{"formula": "wurtzite GaN with 4.17% B on the cation sublattice", "case": "(0001) film at +2% biaxial strain, one quasi-random Ga46B2N48 cell", "xc": "r²SCAN", "remark": "not checked against measurements", "open-circuit LA velocity along c, v_L^D [km/s]": 8.01}
{"formula": "wurtzite ZnO with Li on 8.33% of the cation sites and B on 8.33% of the cation sites", "case": "stress-free, one quasi-random Zn40Li4B4O48 cell", "xc": "r2SCAN+rVV10", "remark": "not checked against measurements", "open-circuit LA velocity along c, v_L^D [km/s]": 6.35}
{"formula": "wurtzite Al0.75Sc0.25N with 16.7% La on the cation sublattice", "case": "(0001) film at +3% biaxial strain, one quasi-random Al28Sc12La8N48 cell", "xc": "r²SCAN", "remark": "not checked against measurements", "open-circuit LA velocity along c, v_L^D [km/s]": 7.34}
{"formula": "wurtzite Al0.67Sc0.33N with 16.7% B on the cation sublattice", "case": "(0001) film at +2% biaxial strain, one quasi-random Al24Sc16B8N48 cell", "xc": "PBEsol", "remark": "not checked against measurements", "open-circuit LA velocity along c, v_L^D [km/s]": 7.88}
{"formula": "wurtzite ZnO with 25% Be on the cation sublattice", "case": "stress-free, one quasi-random Zn36Be12O48 cell", "xc": "PBEsol", "remark": "not checked against measurements", "open-circuit LA velocity along c, v_L^D [km/s]": 6.89}
{"formula": "Zn and Ge co-doped wurtzite AlN (4.17% and 4.17% of cation sites, respectively)", "case": "stress-free, one quasi-random Al44Zn2Ge2N48 cell", "xc": "LDA", "open-circuit LA velocity along c, v_L^D [km/s]": 10.57}
{"formula": "wurtzite Ga0.75Sc0.25N with 16.7% Al on the cation sublattice", "case": "stress-free, one quasi-random Ga28Sc12Al8N48 cell", "xc": "r2SCAN+rVV10", "remark": "not checked against measurements", "open-circuit LA velocity along c, v_L^D [km/s]": 7.67}
{"formula": "Mg and Zr co-doped wurtzite AlN (8.33% and 8.33% of cation sites, respectively)", "case": "stress-free, one quasi-random Al40Mg4Zr4N48 cell", "xc": "PBEsol", "open-circuit LA velocity along c, v_L^D [km/s]": 9.51}
{"formula": "wurtzite Ga0.75Sc0.25N with 33.3% Al on the cation sublattice", "case": "stress-free, one quasi-random Ga20Al16Sc12N48 cell", "xc": "HSE06", "remark": "not checked against measurements", "open-circuit LA velocity along c, v_L^D [km/s]": 8.10}
{"formula": "wurtzite AlN with Li on 4.17% of the cation sites and Ti on 8.33% of the cation sites", "case": "stress-free, one quasi-random Al42Ti4Li2N48 cell", "xc": "LDA", "open-circuit LA velocity along c, v_L^D [km/s]": 10.10}
{"formula": "wurtzite ZnO with 16.7% Mg on the cation sublattice", "case": "(0001) film at +1% biaxial strain, one quasi-random Zn40Mg8O48 cell", "xc": "r2SCAN+rVV10", "remark": "not checked against measurements", "open-circuit LA velocity along c, v_L^D [km/s]": 6.45}
{"formula": "wurtzite AlN with B on 4.17% of the cation sites", "case": "(0001) film at -2% biaxial strain, one quasi-random Al46B2N48 cell", "xc": "r2SCAN+rVV10", "remark": "not checked against measurements", "open-circuit LA velocity along c, v_L^D [km/s]": 11.71}
{"formula": "Ca and Si co-doped wurtzite AlN (8.33% and 8.33% of cation sites, respectively)", "case": "(0001) film at +3% biaxial strain, one quasi-random Al40Ca4Si4N48 cell", "xc": "r²SCAN", "remark": "not checked against measurements", "open-circuit LA velocity along c, v_L^D [km/s]": 9.92}